Relaxed structures from a DFT study of interstitial H near the interface of SiO2 on Si(001) (model 2)

They can include metastable forms and reference structures, such as a clean host or a free molecule. Learned potentials proposed many of the starting structures, and made any amorphous part.

A periodic cell (H7O84Si167, charge -1), relaxed in r2SCAN:
258
Lattice="12.1738 0 0 0 12.1738 0 0.0833 -0.0539 29.9199" pbc="T T T"
H 12.112 8.177 0.056
Si 9.067 6.951 0.213
Si 7.031 10.75 0.54
Si 4.105 5.239 0.668
O 7.845 7.933 0.656
Si 0.932 0.409 0.821
O 8.598 5.574 0.923
O 3.838 6.788 1.05
H 3.528 1.232 1.096
Si 10.059 3.009 1.089
Si 11.159 7.754 1.098
O 2.039 11.418 1.138
Si 4.913 1.759 1.216
Si 0.023 4.097 1.225
Si 10.907 11.643 1.26
Si 7.309 8.839 1.938
O 2.973 9.093 1.877
Si 6.14 0.05 2.213
Si 8.728 4.589 2.23
Si 1.128 2.332 2.302
Si 4.731 3.753 2.373
Si 3.527 7.643 2.41
Si 9.911 1.15 2.477
Si 12.047 6.066 2.468
Si 10.985 9.655 2.467
Si 2.505 10.557 2.452
Si 6.734 4.271 3.536
Si 5.577 7.993 3.497
Si 7.921 0.659 3.636
Si 9.021 9.185 3.619
Si 4.343 11.489 3.612
Si 2.95 3.001 3.683
Si 1.787 6.672 3.707
Si 10.263 5.456 3.822
Si 0.628 10.22 3.828
Si 11.635 1.811 3.873
Si 6.121 6.125 4.897
Si 3.666 1.156 4.975
Si 7.297 2.474 4.993
Si 9.626 7.346 5.045
Si 4.925 9.704 5.011
Si 8.479 10.989 5.018
Si 2.38 4.834 5.054
Si 0.034 12.104 5.126
Si 10.959 3.651 5.16
Si 1.208 8.425 5.169
Si 4.28 5.477 6.308
Si 1.878 0.559 6.413
Si 5.473 1.822 6.35
Si 9.1 3.028 6.43
Si 7.846 6.701 6.409
Si 11.487 7.884 6.436
Si 3.089 9.087 6.402
Si 6.689 10.348 6.4
Si 10.323 11.534 6.404
Si 0.604 4.266 6.489
Si 6.076 -0.003 7.731
Si 4.871 3.656 7.713
Si 3.668 7.267 7.748
Si 9.724 1.184 7.767
Si 1.236 2.391 7.773
Si 8.489 4.868 7.768
Si 12.127 6.084 7.821
Si 7.27 8.528 7.775
Si 10.921 9.723 7.786
Si 2.461 10.914 7.767
Si 7.902 0.555 9.105
Si 11.572 1.768 9.126
Si 3.055 3.041 9.112
Si 6.674 4.242 9.126
Si 1.817 6.713 9.124
Si 5.452 7.912 9.133
Si 9.098 9.118 9.139
Si 0.604 10.328 9.117
Si 4.268 11.559 9.108
Si 10.304 5.459 9.163
Si 7.268 2.361 10.444
Si 3.654 1.199 10.472
Si 10.93 3.592 10.468
Si 2.421 4.872 10.462
Si 6.095 6.095 10.479
Si 9.705 7.31 10.504
Si 1.208 8.533 10.511
Si 4.861 9.757 10.485
Si 8.51 10.939 10.514
Si 12.178 12.123 10.525
Si 9.095 2.917 11.789
Si 0.58 4.256 11.806
Si 4.259 5.485 11.811
Si 1.855 0.58 11.864
Si 5.471 1.758 11.852
Si 7.882 6.753 11.868
Si 11.524 7.946 11.863
Si 3.034 9.188 11.855
Si 6.686 10.314 11.854
Si 10.355 11.488 11.902
Si 8.439 4.778 13.021
Si 4.865 3.624 13.141
Si 12.074 6.074 13.145
Si 3.664 7.338 13.139
Si 9.731 1.142 13.24
Si 1.232 2.442 13.152
Si 7.458 8.631 13.285
Si 2.47 10.977 13.323
Si 6.06 12.104 13.252
Si 11.016 9.723 13.362
Si 10.191 5.338 14.399
Si 1.77 6.744 14.383
Si 11.604 1.833 14.515
Si 3.065 3.038 14.505
Si 6.695 4.215 14.477
Si 5.537 7.962 14.453
Si 7.892 0.488 14.604
Si 0.679 10.38 14.744
Si 4.304 11.497 14.744
Si 9.428 9.127 15.018
Si 2.504 4.983 15.692
Si 6.207 6.132 15.743
Si 7.411 2.429 15.834
Si 10.975 3.665 15.847
Si 9.181 6.906 15.796
Si 12.166 0.14 16.04
Si 3.68 1.277 15.957
Si 1.268 8.404 15.959
Si 4.921 9.557 16.101
Si 8.536 10.996 16.206
O 7.699 6.521 16.427
Si 11.216 8.356 16.78
Si 0.652 4.49 17.037
Si 4.174 6.013 17.021
O 10.349 6.931 16.958
Si 5.582 1.99 17.185
Si 9.35 2.619 17.203
Si 10.12 0.287 17.3
Si 3.273 8.242 17.267
Si 1.831 0.861 17.361
Si 6.787 9.967 17.554
H 0.307 5.684 17.861
O 5.342 3.334 18.076
O 6.043 0.852 18.243
H 2.206 11.877 18.213
O 11.396 8.725 18.378
Si 1.508 2.938 18.518
O 9.106 3.402 18.655
Si 4.286 4.394 18.695
O 3.045 8.563 18.875
Si 6.053 11.622 19.029
O 2.927 3.572 19.06
Si 7.373 8.394 19.33
O 8.944 7.885 19.354
O 6.364 7.107 19.492
Si 10.276 8.803 19.53
O 9.698 10.302 19.516
Si 10.438 11.743 19.501
O 4.557 11.402 19.636
O 0.512 2.875 19.806
O 12.023 11.69 19.914
O 4.911 4.958 20.082
Si 8.906 3.276 20.256
O 7.089 11.767 20.279
Si 2.993 8.35 20.474
O 7.849 2.091 20.556
Si 5.441 6.383 20.627
H 7.155 9.19 20.562
O 9.66 0.302 20.726
O 2.325 0.055 20.8
O 1.519 7.866 20.935
O 11.069 8.617 20.912
O 10.334 2.979 20.956
O 8.271 4.575 21
O 4.153 7.317 20.96
Si 3.656 11.299 20.966
Si 8.095 0.577 21.062
Si 11.909 2.756 21.206
O 3.242 9.763 21.206
Si 0.752 12.119 21.199
Si 0.09 7.881 21.692
O 0.148 1.312 21.812
O 11.767 6.35 21.793
O 6.32 6.025 21.953
O 4.545 11.748 22.234
O 0.176 3.838 22.309
Si 7.357 4.828 22.324
O 0.697 10.988 22.327
H 7.882 0.431 22.506
O 6.604 3.451 22.77
Si 12.044 5.275 22.949
O 0.16 8.613 23.152
O 8.259 5.25 23.612
Si 0.079 10.181 23.56
O 1.176 5.789 23.732
Si 4.605 0.027 23.774
O 4.981 1.592 23.766
O 10.735 10.713 23.789
O 10.838 5.298 24.01
Si 6.135 2.656 24.102
O 3.154 11.928 24.442
Si 9.45 4.793 24.616
O 5.723 11.405 24.616
O 9.569 3.176 24.718
O 7.352 1.853 24.829
O 8.221 10.643 24.764
O 0.985 10.461 24.884
O 3.255 5.204 25.03
O 5.617 6.359 24.961
O 6.335 8.885 24.951
Si 9.746 11.087 25.014
O 5.517 3.745 25.114
O 9.69 0.533 25.211
Si 1.671 5.396 25.2
Si 6.739 10.399 25.341
Si 8.86 1.912 25.429
Si 4.764 5.101 25.513
Si 2.401 10.971 25.497
O 0.993 3.968 25.61
Si 6.067 7.606 25.883
O 3.342 9.709 25.88
O 9.236 5.448 26.087
O 1.299 6.611 26.211
O 10.315 10.177 26.223
O 2.921 2.446 26.599
O 7.406 7.244 26.712
O 0.463 1.547 26.815
Si 1.383 2.906 26.779
O 4.884 7.915 26.942
O 2.156 11.739 26.896
O 8.799 2.225 27.012
O 6.683 10.547 26.973
O 4.747 5.175 27.129
H 3.635 2.682 27.203
Si 8.3 6.023 27.276
Si 3.752 9.002 27.288
O 12.033 8.501 27.497
Si 1.109 7.432 27.596
Si 11.134 9.87 27.572
Si 0.909 0.225 27.676
O 7.321 4.818 27.767
O 2.443 8.302 27.927
O 12.008 11.208 27.855
O 5.441 2.927 28.084
O 1.117 3.698 28.146
Si 5.786 4.518 28.163
O 5.516 0.302 28.257
O 4.43 10.063 28.319
Si 5.848 10.875 28.354
O 9.287 0.147 28.491
Si 8.89 1.718 28.528
O 9.167 6.595 28.523
O 0.94 6.285 28.746
O 10.007 9.781 28.758
Si 5.873 1.68 29.041
O 1.273 0.745 29.169
O 7.468 1.828 29.284
Si 1.314 4.785 29.306
O 9.89 2.645 29.394
O 5.501 5.13 29.622
Si 9.396 11.089 29.583
O 2.893 4.698 29.735

A periodic cell (H7O84Si167, net moment 1 μB), relaxed in r2SCAN:
258
Lattice="12.1738 0 0 0 12.1738 0 0.0833 -0.0539 29.9199" pbc="T T T"
H 12.111 8.191 0.056
Si 9.06 6.966 0.21
Si 7.029 10.764 0.539
Si 4.093 5.253 0.662
O 7.84 7.95 0.657
Si 0.923 0.427 0.824
O 8.59 5.591 0.925
O 3.828 6.801 1.049
H 3.514 1.242 1.103
Si 10.051 3.026 1.092
Si 11.152 7.771 1.092
O 2.03 11.436 1.139
Si 4.899 1.77 1.212
Si 0.014 4.113 1.221
Si 10.9 11.661 1.263
Si 7.302 8.855 1.935
O 2.965 9.109 1.877
Si 6.133 0.065 2.208
Si 8.717 4.606 2.228
Si 1.117 2.35 2.303
Si 4.721 3.767 2.366
Si 3.518 7.658 2.406
Si 2.496 10.574 2.449
Si 9.901 1.166 2.479
Si 12.037 6.082 2.464
Si 10.976 9.67 2.464
Si 6.721 4.284 3.53
Si 5.568 8.009 3.495
Si 7.909 0.676 3.634
Si 9.013 9.201 3.618
Si 4.335 11.506 3.608
Si 2.941 3.017 3.678
Si 1.777 6.688 3.702
Si 10.253 5.473 3.819
Si 0.619 10.236 3.824
Si 11.624 1.828 3.874
Si 6.107 6.137 4.89
Si 3.656 1.172 4.97
Si 7.286 2.491 4.989
Si 2.37 4.849 5.047
Si 9.615 7.363 5.042
Si 4.915 9.721 5.006
Si 8.468 11.007 5.014
Si 0.024 12.12 5.121
Si 10.947 3.67 5.157
Si 1.198 8.441 5.163
Si 5.462 1.84 6.346
Si 4.268 5.49 6.303
Si 1.867 0.578 6.408
Si 9.087 3.048 6.425
Si 7.831 6.715 6.401
Si 11.476 7.9 6.429
Si 3.078 9.103 6.394
Si 6.678 10.368 6.397
Si 10.312 11.554 6.397
Si 0.594 4.284 6.481
Si 6.066 0.019 7.732
Si 4.853 3.669 7.712
Si 3.651 7.281 7.738
Si 9.718 1.207 7.757
Si 1.225 2.412 7.766
Si 8.471 4.886 7.766
Si 12.115 6.101 7.813
Si 7.25 8.541 7.764
Si 10.908 9.742 7.774
Si 2.448 10.93 7.757
Si 7.898 0.59 9.096
Si 11.563 1.795 9.119
Si 3.037 3.053 9.114
Si 6.655 4.257 9.123
Si 1.803 6.729 9.117
Si 5.432 7.926 9.125
Si 9.081 9.131 9.118
Si 0.589 10.349 9.103
Si 4.249 11.584 9.102
Si 10.293 5.471 9.153
Si 3.633 1.211 10.482
Si 7.266 2.39 10.451
Si 10.923 3.615 10.47
Si 2.405 4.889 10.456
Si 6.055 6.106 10.474
Si 9.695 7.327 10.484
Si 1.185 8.552 10.495
Si 4.817 9.769 10.469
Si 8.503 10.958 10.483
Si 12.174 12.149 10.507
Si 5.461 1.785 11.842
Si 9.091 2.957 11.803
Si 0.575 4.274 11.807
Si 4.228 5.495 11.823
Si 7.875 6.731 11.835
Si 11.511 7.951 11.849
Si 6.642 10.39 11.799
Si 1.832 0.586 11.881
Si 2.994 9.204 11.857
Si 10.345 11.518 11.865
Si 4.87 3.641 13.142
Si 8.461 4.817 13.073
Si 3.597 7.35 13.141
Si 9.704 1.146 13.212
Si 1.226 2.463 13.154
Si 12.07 6.094 13.151
Si 7.265 8.616 13.155
Si 10.944 9.731 13.315
Si 6.013 12.131 13.253
Si 2.41 10.961 13.354
Si 1.731 6.762 14.436
Si 11.575 1.844 14.474
Si 3.076 3.037 14.503
Si 6.693 4.248 14.492
Si 10.214 5.429 14.462
Si 5.44 7.973 14.469
Si 7.856 0.523 14.583
Si 9.031 9.216 14.615
Si 0.568 10.385 14.768
Si 4.263 11.505 14.759
Si 2.526 4.977 15.683
Si 6.215 6.181 15.739
Si 9.176 7.142 15.702
Si 7.398 2.45 15.827
Si 10.942 3.645 15.827
Si 12.155 0.181 16.022
Si 3.67 1.284 15.979
Si 1.228 8.444 16.035
Si 4.897 9.571 16.131
Si 8.481 10.998 16.147
O 7.715 6.671 16.335
Si 0.725 4.21 16.92
O 10.194 7.401 16.95
Si 4.179 6.026 17.035
Si 10.103 0.277 17.24
Si 5.593 1.982 17.194
Si 9.333 2.59 17.193
Si 3.262 8.252 17.326
Si 1.843 0.783 17.387
H 0.107 5.924 17.402
Si 11.762 7.377 17.369
Si 6.797 9.944 17.559
O 5.382 3.345 18.066
H 2.22 11.709 18.113
O 6.075 0.849 18.25
Si 1.556 2.841 18.548
O 9.097 3.327 18.663
Si 4.307 4.383 18.689
O 11.64 7.769 18.937
O 3.007 8.534 18.933
O 2.966 3.526 19.026
O 10.33 10.045 18.955
Si 6.039 11.602 19.013
Si 10.602 11.596 19.348
Si 7.391 8.401 19.402
O 6.387 7.103 19.502
O 8.964 7.935 19.571
O 4.54 11.407 19.609
Si 10.443 8.599 19.655
O 0.573 2.854 19.834
O 12.14 11.787 19.867
O 4.912 4.955 20.075
Si 8.94 3.132 20.265
O 7.053 11.649 20.278
Si 3.007 8.35 20.548
O 7.982 1.872 20.558
Si 5.461 6.368 20.636
H 7.08 9.207 20.602
O 9.655 11.996 20.606
O 2.38 0.065 20.846
O 10.376 2.796 20.916
Si 8.178 0.34 21.035
O 8.302 4.426 21.005
O 4.176 7.302 20.986
Si 3.706 11.306 20.987
O 1.536 7.928 21.067
O 11.059 8.802 21.132
Si 11.951 2.729 21.223
O 3.319 9.767 21.239
Si 0.805 12.131 21.221
O 11.731 6.442 21.846
Si 0.101 7.964 21.824
O 0.223 1.318 21.873
O 6.376 5.979 21.922
O 4.616 11.763 22.234
O 0.12 3.894 22.266
Si 7.384 4.762 22.312
O 0.694 10.962 22.306
H 8.034 0.202 22.485
O 6.603 3.406 22.751
Si 12.027 5.317 22.955
O 0.206 8.647 23.3
O 8.278 5.208 23.593
Si 0.087 10.239 23.604
O 1.183 5.792 23.718
Si 4.631 0.034 23.782
O 4.976 1.603 23.791
O 10.742 10.77 23.796
O 10.843 5.314 24.037
Si 6.143 2.653 24.11
O 3.173 11.933 24.428
Si 9.456 4.789 24.629
O 5.741 11.42 24.637
O 9.592 3.175 24.74
O 7.366 1.853 24.823
O 8.233 10.651 24.778
O 5.616 6.375 24.949
O 0.975 10.58 24.919
O 3.263 5.201 25.011
O 6.343 8.897 24.951
Si 9.754 11.105 25.033
O 5.548 3.767 25.107
Si 1.68 5.401 25.189
O 9.696 0.545 25.252
Si 8.863 1.921 25.449
Si 6.753 10.406 25.355
Si 4.771 5.11 25.503
Si 2.418 11.019 25.518
O 0.992 3.978 25.597
Si 6.063 7.618 25.879
O 3.324 9.73 25.889
O 9.219 5.456 26.087
O 1.314 6.614 26.205
O 10.332 10.182 26.226
O 2.927 2.485 26.584
O 7.395 7.253 26.718
O 0.468 1.559 26.811
Si 1.383 2.921 26.77
O 4.874 7.927 26.929
O 2.2 11.79 26.921
O 8.774 2.247 27.026
O 6.692 10.547 26.986
O 4.75 5.185 27.12
H 3.628 2.675 27.216
Si 8.291 6.034 27.28
Si 3.746 9.013 27.288
O 12.038 8.506 27.493
Si 1.113 7.436 27.589
Si 11.152 9.88 27.573
Si 0.923 0.246 27.68
O 7.318 4.828 27.779
O 2.444 8.306 27.932
O 12.039 11.211 27.852
O 5.44 2.935 28.084
O 1.109 3.71 28.138
Si 5.78 4.528 28.16
O 5.514 0.309 28.256
O 4.431 10.068 28.322
Si 5.846 10.882 28.357
O 9.289 0.163 28.491
Si 8.879 1.731 28.538
O 9.163 6.609 28.523
O 0.931 6.294 28.741
O 10.024 9.799 28.761
Si 5.867 1.687 29.041
O 1.262 0.774 29.177
O 7.46 1.828 29.303
Si 1.305 4.795 29.298
O 9.879 2.661 29.401
O 5.489 5.142 29.618
Si 9.399 11.104 29.579
O 2.881 4.707 29.735

A periodic cell (H7O84Si167, charge +1), relaxed in r2SCAN:
258
Lattice="12.1738 0 0 0 12.1738 0 0.0833 -0.0539 29.9199" pbc="T T T"
H 12.112 8.189 0.059
Si 9.058 6.966 0.215
Si 7.028 10.763 0.537
Si 4.087 5.25 0.663
O 7.838 7.952 0.656
Si 0.921 0.426 0.821
O 8.582 5.596 0.937
H 3.511 1.24 1.11
Si 10.047 3.025 1.091
O 3.82 6.798 1.051
Si 11.151 7.77 1.093
O 2.027 11.435 1.139
Si 4.896 1.768 1.213
Si 0.01 4.111 1.219
Si 10.898 11.661 1.261
Si 7.299 8.856 1.933
O 2.961 9.107 1.881
Si 6.131 0.064 2.206
Si 8.714 4.602 2.231
Si 1.114 2.348 2.301
Si 4.718 3.765 2.367
Si 3.513 7.655 2.405
Si 2.493 10.573 2.447
Si 9.899 1.165 2.479
Si 12.033 6.079 2.464
Si 10.974 9.669 2.463
Si 6.717 4.281 3.531
Si 5.564 8.006 3.492
Si 7.908 0.674 3.631
Si 9.011 9.199 3.616
Si 4.335 11.504 3.604
Si 2.938 3.014 3.677
Si 1.772 6.685 3.703
Si 10.251 5.469 3.82
Si 0.615 10.235 3.822
Si 11.623 1.826 3.872
Si 6.104 6.135 4.889
Si 3.654 1.169 4.966
Si 7.284 2.487 4.987
Si 2.367 4.846 5.045
Si 9.612 7.361 5.039
Si 4.911 9.717 5.002
Si 8.465 11.004 5.01
Si 0.022 12.117 5.12
Si 10.946 3.666 5.156
Si 1.193 8.44 5.161
Si 5.461 1.836 6.342
Si 4.264 5.487 6.301
Si 1.867 0.574 6.405
Si 9.085 3.045 6.422
Si 7.829 6.715 6.399
Si 11.472 7.899 6.426
Si 3.074 9.102 6.39
Si 6.674 10.365 6.391
Si 10.308 11.552 6.394
Si 0.592 4.28 6.48
Si 6.063 0.013 7.726
Si 4.85 3.663 7.707
Si 3.648 7.281 7.732
Si 9.713 1.203 7.755
Si 1.223 2.406 7.761
Si 8.469 4.883 7.759
Si 12.113 6.1 7.807
Si 7.249 8.543 7.762
Si 10.904 9.741 7.771
Si 2.448 10.928 7.756
Si 7.891 0.582 9.093
Si 11.561 1.788 9.112
Si 3.036 3.043 9.11
Si 6.653 4.253 9.115
Si 10.29 5.47 9.145
Si 1.802 6.728 9.108
Si 5.428 7.928 9.118
Si 9.079 9.135 9.12
Si 0.586 10.348 9.099
Si 4.251 11.58 9.101
Si 7.251 2.381 10.442
Si 2.408 4.885 10.441
Si 3.628 1.202 10.485
Si 10.917 3.609 10.455
Si 6.054 6.107 10.458
Si 9.692 7.326 10.476
Si 1.187 8.551 10.487
Si 4.825 9.77 10.47
Si 8.502 10.96 10.492
Si 12.169 12.143 10.507
Si 5.45 1.781 11.847
Si 9.082 2.944 11.78
Si 0.576 4.266 11.782
Si 4.231 5.493 11.806
Si 7.868 6.736 11.823
Si 11.51 7.955 11.837
Si 2.996 9.207 11.847
Si 6.648 10.387 11.813
Si 1.826 0.569 11.884
Si 10.345 11.524 11.878
Si 8.432 4.8 13.03
Si 1.22 2.459 13.137
Si 4.864 3.648 13.139
Si 12.071 6.086 13.118
Si 3.624 7.356 13.117
Si 9.691 1.159 13.222
Si 7.281 8.611 13.169
Si 10.938 9.724 13.319
Si 6.009 12.131 13.262
Si 2.41 10.943 13.366
Si 10.193 5.413 14.387
Si 1.75 6.749 14.382
Si 11.579 1.848 14.471
Si 3.067 3.024 14.488
Si 6.692 4.242 14.488
Si 5.45 7.973 14.473
Si 7.846 0.528 14.598
Si 9.047 9.208 14.647
Si 0.555 10.369 14.781
Si 4.258 11.498 14.769
Si 2.559 4.997 15.657
Si 6.236 6.177 15.731
Si 9.194 7.097 15.673
Si 7.385 2.456 15.844
Si 10.901 3.671 15.804
Si 12.136 0.183 16.025
Si 3.67 1.29 15.975
Si 1.288 8.401 16.012
Si 4.912 9.57 16.137
Si 8.477 11.002 16.157
O 7.74 6.65 16.334
Si 0.671 4.392 16.887
O 10.285 7.191 16.903
Si 4.209 6.022 17.035
Si 10.095 0.28 17.248
Si 5.579 1.977 17.212
Si 9.325 2.596 17.208
Si 11.813 7.363 17.343
Si 3.299 8.241 17.344
Si 1.799 0.918 17.354
H 0.238 5.817 17.558
Si 6.806 9.938 17.572
O 5.328 3.309 18.115
O 6.066 0.824 18.24
H 2.158 11.976 18.263
Si 1.495 2.995 18.56
O 9.12 3.338 18.674
Si 4.305 4.408 18.712
O 11.679 7.705 18.904
O 3.011 8.516 18.939
O 10.428 10.012 18.895
Si 6.022 11.587 19.021
O 2.908 3.641 19.052
Si 10.614 11.571 19.335
Si 7.434 8.394 19.398
O 6.416 7.111 19.512
O 9.013 7.92 19.502
Si 10.49 8.576 19.625
O 4.518 11.386 19.597
O 0.504 2.95 19.826
O 12.137 11.811 19.866
O 4.929 4.977 20.083
Si 8.931 3.114 20.275
O 7.015 11.635 20.299
O 7.984 1.837 20.514
Si 3.018 8.344 20.562
H 7.181 9.202 20.608
O 9.624 11.913 20.573
Si 5.489 6.383 20.654
O 2.382 0.068 20.84
O 10.352 2.758 20.947
Si 8.172 0.313 21.026
O 8.291 4.407 21.007
O 4.206 7.321 20.994
Si 3.702 11.304 20.991
O 1.551 7.894 21.069
O 11.1 8.79 21.093
Si 0.81 -0.032 21.22
Si 11.928 2.75 21.242
O 3.298 9.769 21.244
Si 0.119 7.955 21.833
O 0.255 1.345 21.852
O 6.399 5.985 21.933
O 11.724 6.444 21.858
O 4.619 11.761 22.228
O 0.089 3.903 22.291
Si 7.389 4.753 22.327
O 0.683 10.976 22.302
H 8.056 0.203 22.48
O 6.597 3.403 22.752
Si 12.019 5.33 22.982
O 0.213 8.658 23.292
O 8.29 5.196 23.597
Si 0.085 10.249 23.607
O 1.187 5.802 23.721
Si 4.634 0.027 23.782
O 4.981 1.595 23.787
O 10.737 10.768 23.792
Si 6.143 2.647 24.116
O 10.842 5.335 24.067
O 3.174 11.927 24.421
Si 9.46 4.785 24.648
O 5.744 11.41 24.63
O 9.605 3.173 24.745
O 7.375 1.852 24.816
O 8.234 10.649 24.776
O 0.974 10.589 24.917
O 3.269 5.203 25.003
O 5.626 6.365 24.953
O 6.348 8.889 24.952
Si 9.753 11.103 25.037
O 5.548 3.76 25.11
Si 1.688 5.404 25.193
O 9.7 0.542 25.252
Si 6.755 10.399 25.356
Si 8.869 1.919 25.451
Si 4.773 5.106 25.507
Si 2.419 11.021 25.52
O 0.994 3.981 25.592
Si 6.064 7.612 25.883
O 3.319 9.728 25.89
O 9.211 5.448 26.102
O 1.322 6.616 26.208
O 10.336 10.178 26.223
O 2.929 2.498 26.573
O 7.392 7.252 26.73
O 0.468 1.56 26.807
Si 1.383 2.923 26.766
O 4.868 7.923 26.924
O 2.203 11.797 26.918
O 8.769 2.245 27.027
O 6.692 10.546 26.986
O 4.746 5.182 27.122
H 3.624 2.651 27.221
Si 8.284 6.03 27.293
Si 3.744 9.009 27.289
O 12.039 8.504 27.494
Si 1.114 7.436 27.593
Si 11.154 9.879 27.573
Si 0.922 0.248 27.678
O 7.313 4.824 27.79
O 12.04 11.211 27.849
O 2.444 8.305 27.939
O 5.434 2.932 28.087
O 1.106 3.709 28.135
Si 5.774 4.524 28.166
O 5.511 0.306 28.257
O 4.431 10.064 28.321
Si 5.843 10.88 28.356
O 9.287 0.161 28.49
Si 8.875 1.729 28.539
O 9.162 6.605 28.531
O 0.929 6.292 28.744
O 10.024 9.798 28.76
Si 5.864 1.684 29.041
O 1.26 0.775 29.176
O 7.457 1.824 29.305
Si 1.301 4.792 29.295
O 9.876 2.658 29.402
O 5.482 5.139 29.623
Si 9.398 11.102 29.576
O 2.875 4.701 29.739
